First-principles data

Pt(Si) in zircon-type hafnium silicate was studied in DFT (r2SCAN), where its distance from the Pt atom to its nearest neighbour, O (charge +1) equals 1.85 Å, its displacement of the Pt atom from the lattice site (charge +1) equals 0.02 Å, its distance from the Pt atom to its nearest neighbour, O (charge 0) equals 1.88 Å, its displacement of the Pt atom from the lattice site (charge 0) equals 0.05 Å, its distance from the Pt atom to its nearest neighbour, O (charge -1) equals 1.93 Å and its displacement of the Pt atom from the lattice site (charge -1) equals 0.00 Å.

Within hybrid DFT (HSE06), Pt(Nb) in ferroelectric lithium niobate [No. 161] (remark: this charge state isn't settled) is found to have a distance from the Pt atom to its nearest neighbour, O (charge +1) of 1.89 Å, a displacement of the Pt atom from the lattice site (charge +1) of 0.17 Å, a distance from the Pt atom to its nearest neighbour, O (charge 0) of 1.89 Å, a displacement of the Pt atom from the lattice site (charge 0) of 0.17 Å, a distance from the Pt atom to its nearest neighbour, O (charge -1) of 1.99 Å and a displacement of the Pt atom from the lattice site (charge -1) of 0.17 Å.

Within DD-RSH-CAM, Pt(W) in tungsten trioxide [No. 14] (remark: this charge state isn't settled) is found to have a distance from the Pt atom to its nearest neighbour, O (charge -1) of 1.90 Å, a displacement of the Pt atom from the lattice site (charge -1) of 0.27 Å, a distance from the Pt atom to its nearest neighbour, O (charge -2) of 1.92 Å, a displacement of the Pt atom from the lattice site (charge -2) of 0.19 Å, a distance from the Pt atom to its nearest neighbour, O (charge -3) of 1.92 Å and a displacement of the Pt atom from the lattice site (charge -3) of 0.18 Å.

Within hybrid DFT (HSE06), interstitial Pt in cubic Sc2O3 [Ia-3] is found to have a distance from the Pt atom to its nearest neighbour, O (charge +4) of 2.01 Å, a distance from the Pt atom to its nearest neighbour, O (charge +2) of 1.99 Å and a distance from the Pt atom to its nearest neighbour, O (charge 0) of 1.99 Å.

Pt(Zn) in inverse spinel zinc orthostannate [No. 91] (on the 4a site with 6 O neighbours at a mean 2.13 Å) was studied in hybrid DFT (HSE06) (remark: this charge state isn't settled), where its distance from the Pt atom to its nearest neighbour, O (charge +2) equals 2.00 Å, its displacement of the Pt atom from the lattice site (charge +2) equals 0.12 Å, its distance from the Pt atom to its nearest neighbour, O (charge +1) equals 2.03 Å, its displacement of the Pt atom from the lattice site (charge +1) equals 0.11 Å, its distance from the Pt atom to its nearest neighbour, O (charge 0) equals 2.04 Å and its displacement of the Pt atom from the lattice site (charge 0) equals 0.13 Å.

Pt on Sr's site in Aurivillius-phase SrBi2Ta2O9 [Cmc21] was studied in DD-RSH-CAM (remark: this charge state isn't settled), where its distance from the Pt atom to its nearest neighbour, O (charge +4) equals 1.96 Å and its displacement of the Pt atom from the lattice site (charge +4) equals 1.01 Å.

Pt(i) in normal spinel magnesium aluminate was studied in DFT (r2SCAN), where its distance from the Pt atom to its nearest neighbour, O (charge +2) equals 1.89 Å, its distance from the Pt atom to its nearest neighbour, O (charge +1) equals 1.86 Å and its distance from the Pt atom to its nearest neighbour, O (charge 0) equals 1.91 Å.